HSE06 run on YPdIn (space group #189), r2SCAN lattice parameters and atomic positions finished: resistivity–mean free path product for transport along a, constant-λ approximation = 25.9 ×10⁻¹⁶ Ω m², ρλ along the c axis at constant λ = 9.85 ×10⁻¹⁶ Ω m², ρλ (constant λ, from direction-averaged σ) = 16.8 ×10⁻¹⁶ Ω m²
PBEsol + non-self-consistent spin-orbit coupling on rescaled r²SCAN geometries run on molybdenum (space group #229), free-standing 0.45 nm thick (110) film, at 300 K, for charge transport in the [1-1-1] direction in a slab of 2 atomic planes (remark: not checked against measurements) finished: ballistic electrical conductance per unit transverse length = 10.5 G₀/nm, ballistic conductance per unit cross-sectional area = 1.83 ×10¹⁵ S/m², ballistic conductance per area normalized to the bulk value = 1.43, conductivity relative to bulk at the same constant relaxation time = 1.13
r²SCAN on r²SCAN+rVV10 geometries run on O-precovered Ru(0001) (0.25 ML, hcp sites, 2×2), C atom (bonded to 3 H and C; one of 2 alike) of intact adsorbed Ru(EtCp)2, adsorbed at an areal density of 0.99/nm² finished: atoms-in-molecules (AIM) charge on C in the ground state = 0.03 e, initial-state C 1s CLS range over like atoms (max − min) = 0.18 eV
PBEsol ΔSCF on r²SCAN+rVV10 geometries run on pristine RuAl(110), surface Al atom (bonded to 6 Ru and 4 Al, and to Al of the adsorbate; 0.1 Å below the adsorbate-free surface's top heavy atom) beside intact adsorbed AlMe2Cl, adsorbed at an areal density of 1.00/nm² (remark: its lab check passed, but had no case like this; at best metastable, as a reacted form is lower) finished: binding energy offset of the aluminum 2p3/2 photoemission peak from the substrate's own peak = 0.16 eV
PBEsol run on perovskite (BaTiO3)_8 cell with Sc occupying 1 and Ta occupying 1 of the Ti positions, lowest in energy of the arrangements tried, relaxed to σ_ij = 0, Cm space group (remark: not checked against measurements) finished: wavenumber of the lowest-lying optic mode at the Brillouin-zone centre (40-atom cell, no LO–TO splitting) = 93 cm-1, highest Γ-point optical phonon frequency (40-atom cell, without LO-TO splitting) = 812 cm-1
r2SCAN run on m-phase HfO2(010) film between TiN(001) contacts with 7.5 added oxygen atoms per square nanometer, O atom (bonded to 1 Al at 1.87 Å and 3 Hf at 2.18 to 2.21 Å; bonded to the added Al; 4.4 Å into the monoclinic HfO2(010) from the electrode's outer plane) at Al on Hf's site (3.4 Å into the monoclinic HfO2(010) from the electrode's outer plane) in a stack (remark: one small model of the interface) finished: oxygen net charge from Bader partitioning of the ground-state density = -1.49 e, number of electrons gained by the core-ionized atom in bands within ~1 eV of E_F = 0.00
PBEsol ΔSCF on r²SCAN+rVV10 geometries run on bare TiO2 anatase (001) surface, surface O atom (bonded to 2 Ti; level with the surface's top heavy atom; one of 9 alike) (remark: the real surface's full reconstruction is left out) finished: O 1s core-electron binding energy (CEBE) relative to vacuum after calibration to a single measured line = 534.65 eV, binding energy offset of the oxygen 1s photoemission peak from the substrate's own peak = -0.59 eV
r2SCAN run on HfAl (space group Cmcm), interstitial Al (remark: not checked against measurements) finished: pressure derivative of the migration enthalpy, ∂H_m/∂p, for hops along c = 3.0 Å3, Vineyard attempt frequency along c = 30 THz, unstable-mode frequency (magnitude) at the saddle point for diffusion along [001] = 3.1 THz
DD-PBE0 on HSE06 geometries run on α-quartz silica (space group #154), gallium at the silicon position, charge 0, spin 1/2, about C1 symmetry, nucleus: Ga with 4 O at 1.76 to 2.00 Å, part of the defect, 2.0 Å from the atom with the most spin (remark: HSE06, which gave the structure, may spread the hole too far; the isotropic part lacks core polarization) finished: gallium-69 contact hyperfine constant = -32.2 MHz, dipolar hyperfine coupling T(⁶⁹Ga) (A∥ = A_iso + 2T) = -1.12 MHz
LAK run on C54 titanium digermanide (space group #70), lattice parameters ordered a < b < c (remark: not checked against measurements) finished: G/A (ballistic) across (001) = 0.475 ×10¹⁵ S/m², G/A (ballistic) across (100) = 0.580 ×10¹⁵ S/m², G/A (ballistic) across (010) = 0.502 ×10¹⁵ S/m², G/A (ballistic) across (110) = 0.560 ×10¹⁵ S/m², G/A (ballistic) across (101) = 0.549 ×10¹⁵ S/m², G/A (ballistic) across (011) = 0.532 ×10¹⁵ S/m²
r²SCAN+rVV10 run on Cl2/Rh(111), clean surface, coverage 1.01 per nm², reacted: split into 2 × Cl (on Rh), 1 Cl-Cl bond opened finished: nonlocal vdW term of the adsorption energy = -0.38 eV
rev-vdW-DF2 run on single Ag adatom on monolayer MoS2 (remark: the same calculation in r2SCAN+rVV10 missed its lab check on metal adatoms) finished: atomic adsorption energy with respect to the isolated atom (negative means binding) = -0.711 eV
rev-vdW-DF2//r²SCAN+rVV10 run on rearranged form of amorphous InGaZnO4 with OH, after replacing 6.9 OH per nm² by F, removal of one surface atom as ZnF2(g), 1.16 nm² cell (remark: not checked against measurements; an upper bound; one patch of a glass that a learned potential made) finished: removal energy at the easiest site found, with any ligands taken from the surface = 3.43 eV
PBEsol ΔSCF on r²SCAN+rVV10 geometries run on amorphous Al2O3 with 7.2 F per nm², surface Al atom (bonded to F and 4 O, and to N of the adsorbate; 1.6 Å below the adsorbate-free surface's top heavy atom) beside intact adsorbed trisilylamine, coverage 0.90 per nm² (remark: its lab check passed, but had no case like this; one small patch, and a learned potential made the glass; the surface is metastable, as it has a lower form; its calibration, in a metal, may not carry over) finished: E_B(Al 2p3/2) (adsorbate-free surface E_vac = 0, calibrated to one experimental line) = 81.41 eV
PBEsol run on isolated Cu adatom on H-covered Si(111) (H bound 1:1 to the top-layer Si atoms) (remark: the same calculation in r2SCAN+rVV10 missed its lab check on barriers; the adatom is metastable, as it's lower once it enters or rearranges the surface) finished: adatom migration barrier for hopping in the most favorable direction = 0.135 eV
ωB97X-D3(BJ) run on the reactant complex of the gas-phase reaction HfCl4 + Si(OCH3)(OSiH3)3 → Hf(OSi(OSiH3)3)Cl3 + CH3Cl, singlet; second reactant: a molecular model of a methoxy group; surface modeled: silica finished: S − S(separated reactants) at 298 K and 1 bar = -217.8 J/(mol K), d(Hf–O) of the additional bond between the reactants = 2.33 angstrom, MBO(Hf–O) for the additional bond between reactants 1 and 2 = 0.28, sum of Hirshfeld atomic charges Σq over the fragment from reactant 1 = -0.28 e
r²SCAN on r²SCAN+rVV10 geometries run on gaseous tetraethoxysilane (Si(OEt)4), Si atom (bonded to 4 O), free molecule finished: atoms-in-molecules (AIM) charge on Si in the ground state = 3.19 e, Bader charge of Si with the core hole (hole charge included) = 3.41 e
HSE06-D3(BJ)//r²SCAN+rVV10 run on amorphous HfO2 with 6.7 OH/nm², tetrakis(dimethylamido)hafnium adsorbed on a full inhibitor layer of methanethiol (bound by MeSH + OH* → CH3S* + H2O; 3.3 per nm²), 1.19 nm² periodic slab model (remark: not checked against measurements; one patch of a glass that a learned potential made) finished: adsorption energy for molecular (undissociated) adsorption, negative if favourable = -1.29 eV
LAK + Boltzmann transport with a constant mean free path run on YPtAs (space group #194), r2SCAN lattice parameters and atomic positions (remark: not checked against measurements) finished: Δρ_⊥/ρ_0 (orbital, averaged over three axes, Bλ = 100 T·nm) = 0.77 %, Δρ_⊥/ρ_0 (orbital, averaged over three axes, Bλ = 1000 T·nm) = 25 %, longitudinal orbital magnetoresistance Δρ/ρ at Bℓ = 100 T nm, averaged over three axes = 0.24 %, longitudinal orbital magnetoresistance Δρ/ρ at Bℓ = 1000 T nm, averaged over three axes = 6.3 %
r²SCAN-D4/SMD//B3LYP-D4 run on Ge–Si bond oxidation in Ge(SiH3)2(OH)-SiH3 (SiGe cluster model) by aqueous H2O2, reactants plus 3 explicit H2O, etchant conc. 1 M, multistep oxidative route (remark: this method missed its lab check) finished: free energy of the product complex with respect to the isolated reactants at 25 °C = -418.7 kJ mol⁻¹
r²SCAN+rVV10 run on wurtzite AlN with 4.17% Ca and 4.17% Ti on the cation sublattice, zero external stress, random alloy modelled by one Al44Ca2Ti2N48 SQS (remark: not checked against measurements) finished: unit-cell dimension a = 3.141 angstrom, lattice parameter c = 4.998 angstrom
ωB97X-D3(BJ) run on gas-phase protonolysis TS for WOCl4 + CH3OH → WO(CH3O)Cl3 + HCl, reaction path with spin multiplicity 1 finished: bond-forming H···Cl distance = 1.50 angstrom, Mayer bond order of the forming H-Cl bond = 0.59
PBE0-D3(BJ) run on gaseous TaEt2 finished: distance from the central Ta to the ligand C atom = 2.020 angstrom, q(Ta) of the central atom, IAO = 0.50 e, Q_Bader of the central Ta = 1.01 e
DD-PBE0 on r²SCAN geometries run on added Sb atom in organosilicate glass (SiCOH), methyl-to-silicon ratio 2:3, charge state +2, E_F at midgap, averaged over the lowest-energy site of each cell (remark: not checked against measurements; the glass is a bond-switching model) finished: E_sol (ref. free Sb atom) = 2.38 eV
RPBE + dilute-defect thermodynamics run on palladium silicide (space group #189), palladium vacancy defect, 3-fold Wyckoff position with m2m site symmetry, lowest form of this kind found (remark: the same calculation in r2SCAN missed its lab check on diffusion in compounds; the crystal distorts easily, so it may depend on the cell) finished: apparent defect formation energy at 300 °C, stoichiometric composition = 0.82 eV, Arrhenius formation energy at 300 °C in Pd-rich material (0.2 at.% excess Pd) = 1.30 eV, Arrhenius formation energy at 300 °C in Si-rich material (0.2 at.% excess Si) = 0.55 eV
PBE0-D3(BJ)//ωB97X-D3(BJ) run on gas-phase electron-impact dissociative ionization TaF2Cl3 + e⁻ → Cl⁺ + TaF2Cl2 + 2e⁻ (remark: not checked against measurements) finished: E_th (thermochemical, 0 K) = 16.96 eV
harmonic transition-state theory on RPBE//rev-vdW-DF2 run on reaction Al(CH3CH(CH2)CH3)(Cp)* → Al(Cp)* + CH3CH(CH2)CH3* on Al-terminated Al3Ta(110) (remark: an earlier saddle may be higher) finished: lg(k_fwd/s⁻¹) at 200 °C = 8.0, lg(k_fwd/s⁻¹) at 300 °C = 8.9, lg(k_fwd/s⁻¹) at 400 °C = 9.6, log10(k_rev/s⁻¹) at 300 °C, per site at unit coverages = 8.4
rev-vdW-DF2 run on reaction AlH(CH3)2Cl* + RhCl2* → AlH(CH3)Cl* + Rh(CH3)Cl2* on the Al/Rh-terminated RhAl(110) surface (remark: the barrier may be far too high, as the path may not begin at the reactant's lowest pose) finished: transition-state Al–C bond length for the bond being broken = 2.26 angstrom, C-Rh separation at the saddle point for the nascent bond = 2.31 angstrom, rigid-slab imaginary frequency at the first-order saddle point, given as a positive number = 434 cm-1, net Bader charge on the adsorbate in the activated complex = -1.40 e, zero-point energy correction to the forward activation energy = 0.00 eV
HSE06 (partly with r²SCAN force constants) + T-matrix and Boltzmann transport run on beta-Ga2O3 (space group C2/m), As on Ga's site, octahedral Ga site, charge +2, no free-carrier scattering, 1e20 defects/cm³, averaged over directions (remark: the same calculation in r2SCAN missed its lab check on dopants that give free carriers; the defect's scattering is probably a little low) finished: 200 K lattice thermal conductivity = 24.2 W m-1 K-1, 400 K lattice thermal conductivity = 11.0 W m-1 K-1, 600 K lattice thermal conductivity = 7.28 W m-1 K-1
CCSD(T)//ωB97X-D3(BJ) run on gaseous PMe2(NHMe), name: dimethyl(methylamino)phosphine (remark: not checked against measurements) finished: vertical IP = 8.60 eV, adiabatic ionization energy = 7.38 eV
ωB97M-V//ωB97X-D3(BJ) run on gaseous SiCl2(OH2), name: aquadichlorosilicon (remark: not checked against measurements) finished: vertical IP = 9.22 eV, adiabatic ionization energy = 8.27 eV, electron affinity (adiabatic, anion in loosely held pieces) = 1.01 eV, anion VDE (anion is a weakly bound complex of fragments) = 1.72 eV
DD-PBE0 on HSE06 geometries run on gallium nitride, fluorine-hydrogen pair (F_i–H_i), charge +1, spin 1/2, about C1 symmetry, nucleus: N with 1 H at 1.02 Å and 2 Ga at 1.89 to 1.90 Å, with the most spin (remark: a lower, rearranged state exists) finished: ¹⁴N isotropic hyperfine coupling constant = 32.9 MHz, nitrogen-14 anisotropic hyperfine parameter (A∥ − a)/2 = 40.3 MHz, ¹⁴N NQCC = 2.84 MHz, local spin population from Voronoi analysis = 0.715 electrons